We ran RPBE//rev-vdW-DF2 on the reaction Mo((CH3)3CN)2(N(CH3)2)2* → Mo(CH3C(CH2)(CH3)N)((CH3)3CN)(N(CH3)2)2* + H* on Si-terminated Mo3Si(110) (remark: this method puts whole depositions too far uphill) and found that its reaction energy (each species adsorbed separately) is 0.14 eV.